crystal & space group & case & method & remark & result \\
\hline
2H-aluminium nitride & - & Nb_Al, 1 in 24 & PBEsol & - & net spin moment of the cell 2 μB \\
In2PtMg6 & No. 157 & Zn_Pt, 1 in 6 & r²SCAN & - & substitution energy 1.87 eV \\
Ta2Mn2O7 & No. 12 & Hf_Ta, 1 in 6 & r2SCAN+rVV10 & not the ground state & net spin moment of the cell 29 μB; largest spin moment on one atom 4.304 μB \\
MgZnGa & C2/m & (100) surface, 11.3 Å film & PBEsol & - & work function 3.79 eV \\
Ca2MgAg3Al4 & P-4m2 & neutral Ag vacancy (5-fold site), 30-atom cell, from the pure elements & mBEEF & doubtful: it includes the strain energy of another functional's geometry & defect formation energy 1.50 eV \\
bixbyite scandium sesquioxide & - & Br_O, 1 in 24 & TM & - & net spin moment of the cell 0.999 μB; largest spin moment on one atom 0.222 μB \\
RuMgAs & No. 129 & - & TM & - & density of states within about 0.4 eV of the Fermi level 0.481 states/eV per atom \\
tetragonal lanthanum orthovanadate & - & Sr_La, 1 in 6 & HSE06 & - & substitution energy 5.32 eV \\